With r²SCAN, we obtain for Al72La23Ta (P-6m2, no. 187) (no spin) an average volume per atom of 22.1 Å³ per atom. Calculations on monazite-type lanthanum arsenate (P21/c, no. 14) with r2SCAN+rVV10, averaged at 300 K yield a ⟨mh*⟩ of 3.49 m_0. Calculations on Ba3Ta2O7 (I4/mmm) with r2SCAN+rVV10 yield a heat of formation of -3.17 eV atom⁻¹. Calculations on alpha-PbO2-type tin dioxide (Pbcn, no. 60) with r²SCAN yield a crystallographic density Dx of 7.03 g/cc, an energy relative to the most stable decomposition products of 17 meV/atom and a cohesion energy of 4.83 eV atom⁻¹. Measurements on SnO2 (P42/mnm) find a density of 7 g/cm³ (288 to 298 K). Measurements on SnO2 (tetragonal, P42/mnm) find a cohesive energy of 4.7372 eV per atom (0 K). With r²SCAN, we obtain for TiCrC2 (R-3m) a heat of formation of -0.42 eV atom⁻¹. With r²SCAN, we obtain for Sc4Ni3Ru (P4/mmm) a B0 of 124 GPa. With r²SCAN, we obtain for the (11-20) facet of Ca3FeO6Rh (R-3c, no. 167) an IP of 3.09 eV. With r²SCAN, we obtain for InNZr2 (P63/mmc, no. 194) an elongation ratio of the Wulff shape of 1.28, a flatness of the Wulff polyhedron of 1, a fraction of the Wulff shape covered by the predominant {hkl} family of 48 %, an area-weighted mean surface energy from the Wulff construction of 1.61 J/m2, a 5 nm particle formation energy of -0.998 eV atom⁻¹ and an equilibrium morphology sphericity of 0.93.